Calculated properties

I/Rh(111) with 12.1 I atoms nm⁻² adsorbed on the originally clean surface (0.75 nm² cell) was studied in RPBE//r2SCAN+rVV10 (remark: a rebuilt layer, which a real surface needn't reach; r2SCAN+rVV10 missed its lab check on level shifts; r2SCAN+rVV10's magnetism here may be an artefact), where its electron work function equals 5.72 eV and its work-function difference, modified minus unmodified surface equals 0.73 eV. N on S's site next to Ti on Mo's site in 2H-MoS2 [P63/mmc] (2H polytype, at the measured lattice, charge -1, atom: N with 1 Ti at 1.97 Å and 2 Mo at 1.98 Å, part of the defect) was studied in r²SCAN, where its ground-state Bader charge of N equals -1.15 e. Within r²SCAN, a Zn atom (bonded to 4 O; 2.56 Å from the defect) at interstitial H (charge +1; as a hydroxyl; nearest metals In at 2.4 Å, Zn at 2.6 Å, In at 2.6 Å, In at 2.9 Å and Ga at 3.0 Å) in amorphous InGaZnO_x (In/Ga/Zn molar ratio 3/1/1) (remark: not checked against measurements; a learned potential made the glass; without the cell's charged background, about 0.2 eV higher per unit of positive charge; with the core hole its sign may differ) is found to have a Zn 1s BE shift (initial state only) vs. mean Zn BE of the defect-free film of 0.13 eV and an initial-state Zn 1s core-level binding energy shift relative to the same atom in the defect-free structure of 0.06 eV. Within TASK, an interstitial H atom near the interface of a SiO$_{2}$ layer on Si(001) (2.7 Å into the amorphous SiO2 from interface 1, bonded to 1 O at charge +1, bonded to 1 Si at charge -1) (remark: one site in one model; shallow levels aren't counted; its depth differs with its charge) is found to have a preferred charge state for a Fermi level at the Si valence-band edge of 1 e and a stable charge state at the Si CBM of -1 e.